* Br6 Cs1 Mg1 Sb1 (P312, #149), pressurized to 3 GPa: GGA-PBEsol theoretical minimum direct energy gap 2.498 eV
* Ba2GeSe4 (Ama2), -2.4% biaxial strain in the (001) plane: WC theoretical minimum direct energy gap 1.806 eV
* rhombohedral Sb2Te3 (R-3m), +1.6% uniaxial strain along [1-100]: r2SCAN0+SOC theoretical minimum direct energy gap 0.488 eV
* inverse spinel dimagnesium titanate (Imma, #74): HISS+SOC theoretical minimum direct energy gap 5.184 eV
* Ru2 Si1 Zr1 (Fm-3m, #225): LC-ωPBE theoretical minimum direct energy gap 5.191 eV
* Ga1 In4 P2 Sb3 (R3m, #160), (0001) biaxial strain, ε = +2%: B3PW91 theoretical minimum direct energy gap 0.195 eV
* BaCa2Br6 (P-31m), +2.4% uniaxial strain along [0001], other dimensions held: DD-RSH-CAM theoretical minimum direct energy gap 7.652 eV
* Sn2TiS3Se3 (P3m1), at 1 GPa: r2SCAN+rVV10 theoretical minimum direct energy gap 0.537 eV
* cuprite red copper oxide, +3% [110] uniaxial strain: HSE theoretical minimum direct energy gap 2.040 eV; vs observed: unstrained Cu2O (Pn-3m): band gap 2.0 eV (bulk)
* Cd2 Hg2 Se1 Te3 (Fmm2, #42): HISS theoretical minimum direct energy gap 0.908 eV
* M-type lutetium orthotantalate (C2/c, #15): HISS theoretical minimum direct energy gap 6.718 eV
* Be1 Ca1 Te3 Zn1 (P3m1, #156): LDA theoretical minimum direct energy gap 1.385 eV
* Ga1 N4 Sc2 Y1 (Pmmm, #47), in the unit cell of YSc2InN4: r²SCAN theoretical minimum direct energy gap 0.988 eV
* ordered Ge0.5Si0.5C (P-6m2, #187), pressurized to 3 GPa: HSE06+D3(BJ) theoretical minimum direct energy gap 2.299 eV
* As3 In6 P1 Sb2 (P-4m2, #115): MN15 theoretical minimum direct energy gap 0.602 eV
* ordered Mg0.6Zn0.4O (I4/mmm, #139), [001], [100] shear strain component = +3.6%: r²SCAN theoretical minimum direct energy gap 3.791 eV
* ordered Mg0.125Cd0.875S (P3m1, #156): evGW0@PBEsol theoretical minimum direct energy gap 2.117 eV
* Cl4 Cs2 I2 Te1 (I4/mmm, #139), pressurized to 3 GPa: GGA-PBEsol theoretical minimum direct energy gap 1.568 eV
* Ag4 S1 Te3 Zr1 (Cm, #8): LDA theoretical minimum direct energy gap 1.363 eV
* Hf1 O4 Zn2 (Fd-3m, #227): HSE theoretical minimum direct energy gap 4.408 eV
* Ba1 O3 Pd1 (C2/m, #12): LMBJ theoretical minimum direct energy gap 2.848 eV
* Cu1 Mg2 N2 (C2/m, #12): r²SCAN theoretical minimum direct energy gap 0.680 eV
* Sr2SiO4 (P21/m): HSE theoretical minimum direct energy gap 6.235 eV
* K2 O4 Rb1 Re1 (I-4, #82), pressurized to 10 GPa: TASK theoretical minimum direct energy gap 3.090 eV